Q: What does DFT-PBEsol give for ordered Mg0.1Cd0.1Zn0.8Se (P3m1, no. 156)?
A: The volume is 23.3 A^3/atom.

Q: What does DFT-PBEsol give for ordered Hf0.5Zr0.5O2 (Pc, no. 7)?
A: The static k value is 23.5.
In experiments on Hf0.5Zr0.5O2 (alloy), the static permittivity is 61 (10 nm film, 1 kHz, zero bias, oxygen-deficient (0.1 s ozone dose), mixed orthorhombic/tetragonal, small-signal capacitance).